clean Cu(111), surface Cu atom (bonded to 9 Cu, and to Al of the adsorbate; 0.1 Å below the adsorbate-free surface's top heavy atom) beside intact adsorbed AlF3, surface coverage 1.14 nm⁻²
functional: RPBE ΔSCF on r2SCAN+rVV10 geometries
remark: its lab check passed, but had no case like this
Cu 2p3/2 binding energy (referenced to the Fermi level, calibrated to one measured line): 932.91 eV
Cu 2p3/2 CLS relative to the substrate component: 0.10 eV